Computed values

rVV10 gives AlPAs2 (P-3m1, #164) (lattice fixed to that of AlBAs2) a mean nearest-neighbour (NN) spacing of 2.358 Å and a mean P-site bond distance (CN = 4) of 2.377 Å.